| formula | system | theory | remark | initial-state Zn 1s binding-energy shift (relative to its element's mean in the defect-free film) [eV] | initial-state Zn 1s binding-energy shift (relative to the same atom without the defect) [eV] |
|---|---|---|---|---|---|
| a-InGaZnO4 at a low density of 4.75 g/cm³ | Zn atom (with a share of the trapped electrons; neighbours O at 1.92 and 2.02 Å; nearest metal Zn at 2.32 Å; 4.16 Å from the defect) at interstitial H (charge -1; as a hydroxyl; nearest metals Zn at 2.4 Å, Zn at 2.4 Å, Zn at 2.5 Å, Zn at 2.5 Å and Ga at 2.6 Å) | r²SCAN | not checked against measurements; a learned potential made the glass; it may ionize in a larger cell; metals trap two of the electrons, and in HSE06 such forms are almost never as stable as charge +1; without the cell's charged background, about 0.2 eV higher per unit of positive charge; with the core hole its sign may differ | 0.42 | -0.32 |